Calculated properties

W₂CO in P-6m2, at 15 GPa by LAK => N(E) within ~0.2 eV of EF 0.446 states/eV per atom, average Fermi velocity 6.199 10⁵ m/s
AuNiSn₂ in P-3m1 by PBE => N(E) within ~0.2 eV of EF 0.470 states/eV per atom, average Fermi velocity 7.178 10⁵ m/s
Ta₃SiC₄ in P-43m by PBE => N(E) within ~0.2 eV of EF 0.568 states/eV per atom
Pb₂NbZrO₆ in Fm-3m, [110] axis strained uniaxially by +0.5% by PBE => N(E) within ~0.2 eV of EF 0.404 states/eV per atom, strain energy 0.124 meV atom⁻¹, uniaxial stress (+ tensile, − compressive) 0.467 GPa
ScZnTlC₂ in P-4m2 by LAK (remark: doubtful) => N(E) within ~0.2 eV of EF 0.170 states/eV per atom
TaWN₂ in P3m1 by PBE => N(E) within ~0.2 eV of EF 0.784 states/eV per atom, average Fermi velocity 2.565 10⁵ m/s
Cu₂ZrP₂ in P-3m1, +2.4% [0001] uniaxial strain, lateral dimensions fixed by PBEsol => N(E) within ~0.2 eV of EF 0.156 states/eV per atom, strain energy 5.875 meV atom⁻¹
AuInTe₂ in P3m1 by r2SCAN => N(E) within ~0.2 eV of EF 0.201 states/eV per atom
Al₃Ga₂N₃As₂ in Cm by PBEsol => N(E) within ~0.2 eV of EF 0.176 states/eV per atom
PbGe in F-43m, constrained to the SnGe lattice by vdW-DF-cx => N(E) within ~0.2 eV of EF 0.129 states/eV per atom
RuAl₂ in P-3m1, constrained to the CoAl₂ lattice by rVV10 => N(E) within ~0.2 eV of EF 0.625 states/eV per atom, average Fermi velocity 4.839 10⁵ m/s
ReSTe, freestanding sheet by PW91+SOC => N(E) within ~0.2 eV of EF 0.837 states/eV per atom
Zr₄NbN₅ in R-3m by PBEsol => N(E) within ~0.2 eV of EF 0.362 states/eV per atom
Nb₃WC₄ in Pm-3m by PBEsol (remark: doubtful) => N(E) within ~0.2 eV of EF 0.383 states/eV per atom
Ru5Pt3 in P-6m2, +0.8% biaxial strain in the (0001) plane by r2SCAN => N(E) within ~0.2 eV of EF 1.104 states/eV per atom, strain energy 3.121 meV atom⁻¹, average in-plane stress (tensile positive) 4.272 GPa
CePt₂Si₂ in P4/nmm by PBEsol (remark: doubtful) => N(E) within ~0.2 eV of EF 0.984 states/eV per atom
InGaBi₂ in P-4m2 by r2SCAN+D3(BJ) (remark: doubtful) => N(E) within ~0.2 eV of EF 0.062 states/eV per atom
PtNiSi₂ in Pmn2₁, [010] axis strained uniaxially by -3% by PBE => N(E) within ~0.2 eV of EF 0.296 states/eV per atom, strain energy 7.578 meV atom⁻¹, uniaxial stress (+ tensile, − compressive) -5.721 GPa
YRh2 in Fd-3m by r2SCAN (remark: doubtful: the k-mesh, or the interpolation on it, may be too coarse) => N(E) within ~0.2 eV of EF 0.519 states/eV per atom
HfTaN₂ in P4/nmm by PBEsol => N(E) within ~0.2 eV of EF 0.357 states/eV per atom
Ni₂InSb in P2₁ by PBEsol => N(E) within ~0.2 eV of EF 0.480 states/eV per atom
Mn2Cu3 in C2/m by LDA => N(E) within ~0.2 eV of EF 0.812 states/eV per atom, spin polarisation of the electronic states near the Fermi level -16.15 %, maximum site-projected spin moment 2.938 Bohr magnetons
TaNb₂WRu₂ in P4mm, (110) biaxial strain, ε = +1.5% by r2SCAN => N(E) within ~0.2 eV of EF 0.837 states/eV per atom, strain energy 7.655 meV atom⁻¹, average in-plane stress (tensile positive) 5.148 GPa
ZnSiN₂ in P-6m2 by LDA => N(E) within ~0.2 eV of EF 0.265 states/eV per atom, average Fermi velocity 5.340 10⁵ m/s, second-order elastic constant C11 361.3 GPa, second-order elastic constant C12 361.3 GPa, second-order elastic constant C13 3.54 GPa, second-order elastic constant C33 155.2 GPa
NaLiFe2P2 in P4mm, -1% biaxial strain in the (001) plane by PBEsol => N(E) within ~0.2 eV of EF 0.462 states/eV per atom, strain energy 1.744 meV atom⁻¹, average in-plane stress (tensile positive) -1.844 GPa
ZnRh in Pm-3m by PBEsol => N(E) within ~0.2 eV of EF 0.817 states/eV per atom, average Fermi velocity 4.562 10⁵ m/s
W2C in P-31m by PW91 => N(E) within ~0.2 eV of EF 0.576 states/eV per atom
NiCu₂Be in P4/mmm by PBE => N(E) within ~0.2 eV of EF 0.278 states/eV per atom, average Fermi velocity 6.403 10⁵ m/s
YAg₂ in P6/mmm, constrained to the YGa₂ lattice by r2SCAN => N(E) within ~0.2 eV of EF 0.727 states/eV per atom, average Fermi velocity 5.125 10⁵ m/s
InScAsI in P-6m2 by r2SCAN+rVV10 (remark: doubtful) => N(E) within ~0.2 eV of EF 0.378 states/eV per atom
tetragonal rutile VO₂ by PBE+U => N(E) within ~0.2 eV of EF 0.604 states/eV per atom, spin polarisation of the electronic states near the Fermi level 100 %, maximum site-projected spin moment 1.173 Bohr magnetons
ZrTi₂N₃ in P-3m1 by optB88-vdW => N(E) within ~0.2 eV of EF 0.385 states/eV per atom